Calculated properties

## NaBiS2 (space group C2/m, monoclinic)
PBE results
energy relative to the Fdd2 order: -20.93 meV/atom